First-principles data

Calculations on Mo2Nb2W3 (R-3m) with LDA yield a density of states within about 0.4 eV of the Fermi energy of 0.473 states/eV per atom.
With HSE06, we obtain for the (110) surface of NiSbTe (P213) (8.9 Å film) (remark: doubtful: it includes the strain energy of another functional's geometry) a surface formation energy of 0.6 J/m^2.
With HSE06, we obtain for the (101) surface plane of scheelite scandium orthovanadate (4.4-Å-thick slab) a VBM depth below vacuum of 8.4 eV.
Calculations on Pt2Si2TiZr (Pmc21) with PBEsol yield a Debye characteristic temperature from elastic data of 423.7 K.
Calculations on a Cd substitutional on In (CdIn) in Al4InP3Sb2 (R3m) (sublattice concentration 1/4) with r2SCAN+SOC yield an energy of substitution of 0.5 eV.
Calculations on Ag2S3Si (Cmc21) with LDA yield a compression modulus of 70 GPa.
Calculations on a Rb substitutional on Cs (RbCs) in cesium fluoborate (Pnma) (sublattice concentration 1/4) with HSE06 yield a calculated max. energy gap near EF of 10.09 eV and a calculated energy gap between occupied and unoccupied states of 10.09 eV.
Calculations on LaSe5Y4 (R-3m) with r2SCAN yield a volume of 25 A^3/atom.
With PBEsol, we obtain for the neutral N vacancy (VN) (site 2 of 5) in GaIn5N5Sb (P3m1) (vs. pure elements, 36 atoms/cell) a defect formation energy of 1.5 eV.
Calculations on Ag2CuLa4Mg (C2/m) with PBEsol yield a density of states within about 0.4 eV of the Fermi energy of 1.057 states/eV per atom.
With r2SCAN, we obtain for Fe2N3Pt3Ti6V (C2/m) (remark: doubtful: the average over energy may be far from the value at the Fermi level itself, and can even change the other way) a density of states within about 0.4 eV of the Fermi energy of 0.620 states/eV per atom.
With HISS, we obtain for the (100) surface of K2SnBr4 (C2/m) (12.4 Å film) a VBM depth below vacuum of 7.1 eV.
With r2SCAN, we obtain for the (010) surface of Sc4BBr3Cl2 (C2/m) (5.4 Å film) a mean nearest-neighbour distance of 2.444 angstrom, a z_max − z_min of the slab's atomic positions of 4.193 angstrom and a min. internuclear distance of 2.172 angstrom.
With MACE-MPA-0 (machine-learned potential), we obtain for the (110) surface plane of AlGaGe (F-43m) (11.0-Å-thick slab) a surface formation energy of 0.5 J/m^2.
With WC, we obtain for Cd substituting for Al (site 2 of 2) in ScAlN2 (P2/m) (1 in 6) a calculated max. energy gap near EF of 0.871 eV and a calculated energy gap between occupied and unoccupied states of 0.000 eV.
Calculations on a neutral Se vacancy (site 3 of 4) in W3VS4Se4 (P3m1) (36-atom cell, from the pure elements) with rVV10 yield a defect formation energy of 2.5 eV.
Calculations on a Cd substitutional on Mg (CdMg) in CMgSc2Sn (P2/m) (sublattice concentration 1/6) with r2SCAN yield a density of states within about 0.4 eV of the Fermi energy of 0.177 states/eV per atom.
Calculations on AgI6Li5 (P31m) with PBEsol yield a compression modulus of 18 GPa.
Calculations on the (110) surface plane of PPtRu (F-43m) (3.9-Å-thick slab) with PBEsol yield a density of states within about 0.2 eV of the Fermi energy of 1.329 states/eV per atom.
Calculations on MoGe (P213) with PBEsol+DMFT yield a largest screened d-shell local moment in the paramagnetic phase of 0.158 μB, a maximum equal-time d-shell moment of 1.772 μB and a quasiparticle mass enhancement factor m*/mb of 1.145.
With PBEsol+U, we obtain for a neutral O interstitial (O(i)) in Ca3MnNiO6 (R-3c) (44 atoms/cell) (remark: not the ground state) a calculated max. energy gap near EF of 2.254 eV and a calculated energy gap between occupied and unoccupied states of 2.254 eV.
Calculations on Ag2BaS2SiTe2 (C2) with PBEsol yield a volume of 26 A^3/atom.
With rVV10, we obtain for a nanosheet of S3SeSnZr (Pmn21) (2L) (remark: doubtful) a VBM depth below vacuum of 6.4 eV.
Calculations on the neutral Pd vacancy (VPd) in AsPd2Sc5 (Fmmm) (vs. pure elements, 32 atoms/cell) with r2SCAN yield a defect formation energy of 2.6 eV.